Simulation summary

Task: estimate the GGA-PBE result for a (100)-oriented surface of tetragonal ordered Sr<sub>0.5</sub>Ca<sub>0.5</sub>TiO<sub>3</sub> (space group I-42m) (thickness t = 5.4 Å).
Answer: ionization energy 5.67 eV

Task: estimate the GGA-PBEsol result for a (110)-oriented surface of cubic ordered Si<sub>0.5</sub>Sn<sub>0.5</sub> (space group F-43m) (10.7 Å slab, dangling bonds saturated with H).
Answer: ionization energy 4.53 eV

Q: What does r2SCAN+rVV10 give for a sheet of CrSiTe3 (space group R-3) (1 layer)?
A: The ionization energy is 5.17 eV.

Task: estimate the rev-vdW-DF2 result for the monoclinic Ge3SSeTe (0 1 0) surface (space group Cm) (4.0 Å thick layer).
Answer: ionization energy 5.19 eV

Q: What does HSE06@PBE give for a (0001)-oriented surface of rhombohedral InGaO<sub>3</sub> (space group R-3) (thickness t = 4.7 Å)?
A: The ionization energy is 6.57 eV.

Q: What does GGA-PBE give for the (001) surface of Na4OBr2 (space group I4/mmm) (7.3 Å film)?
A: The ionization energy is 4.08 eV.

Task: estimate the r2SCAN+D3(BJ) result for a two-dimensional (2D) nanosheet of rhombohedral Sb<sub>2</sub>Te<sub>3</sub> (space group R-3m) (thickness of 3 layers).
Answer: ionization energy 4.58 eV

Q: What does WC give for a two-dimensional (2D) nanosheet of ZrSn<sub>2</sub>SeS<sub>5</sub> (remark: doubtful)?
A: The ionization energy is 6.43 eV.